DFT results

Crystal & Symmetry & System & Theory & Remark & Result \\
\hline
potassium sodium manganese chloride K₂NaMnCl₆ & I4/m, tetragonal & Cs_{K} defect, substituted fraction x = 1/6 & HLE17 & doubtful & total spin moment ms of the cell 4 μ_B; largest on-site spin moment 4.032 μ_B \\
iron aluminum silicide Fe₃Al₂Si & P6₃/mmc, hexagonal & (101̄0) face, slab thickness = 4.1 Å & HSE06 & - & density of states N(E) averaged over approximately EF ± 0.2 eV 0.156 states/eV per atom; spin polarization near the Fermi level 21.34 %; largest on-site spin moment 2.871 μ_B \\
Ta4NbCN4 & P3m1 & Sb substituting for Nb, 1 in 4 & PET-OMAD-S (machine-learned potential) & - & substitutional energy 4.79 eV \\
Ti-Fe-In compound Ti₆FeIn₂ & P6̄2m, hexagonal & Hf_{Ti} defect (13-fold site), substituted fraction x = 1/18 & r2SCAN+SOC & doubtful: it includes the strain energy of another functional's geometry & substitutional energy 0.04 eV \\
H₄CoO₂Br₂ & C2/m, monoclinic & neutral Oᵢ defect, simulation box of 27 atoms & SCAN+rVV10 & - & total spin moment ms of the cell 9.001 μ_B; largest on-site spin moment 2.649 μ_B \\
scandium bismuth oxide Sc₂BiO₂ & I4/mmm, tetragonal & - & r²SCAN & - & mean atomic volume 17.1 Å3/atom \\
Mg-La-Cu-Zn compound MgLaCuZn & F4̄3m, cubic & (1 1 0) face, slab thickness = 4.9 Å & MS-PBEl & - & density of states N(E) averaged over approximately EF ± 0.2 eV 0.731 states/eV per atom \\
tantalum niobium germanide TaNb₂Ge₂ & P4/mbm, tetragonal & (1 0 0) face, slab thickness = 3.4 Å & WC & - & calculated energy gap 0.00 eV \\
VLuNO & P4/mmm, tetragonal & neutral v_{Lu} defect, simulation box of 32 atoms & PBEsol & - & total spin moment ms of the cell 3.03 μ_B; largest on-site spin moment 1.845 μ_B \\
Ga3BN2P2 & P3m1 & neutral N vacancy (next to 4 Ga), 32-atom cell & PBEsol & - & density of states N(E) averaged over approximately EF ± 0.4 eV 0.130 states/eV per atom \\
ordered Ga₀.₄Al₀.₆As & C2, monoclinic & neutral V_{Al} defect (site 1 of 2), 40-atom supercell, referenced to the pure elements & r2SCAN+D3(BJ)-ATM & doubtful: it includes the strain energy of another functional's geometry & defect formation energy 4.54 eV \\
strontium platinum oxide SrPtO₃ & Cmcm, orthorhombic & neutral V_{Pt} defect, simulation box of 30 atoms & r²SCAN & - & average displacement of first-nearest-neighbor atoms away from the defect site 0.203 Å; largest atomic shift in the host crystal 0.476 Å \\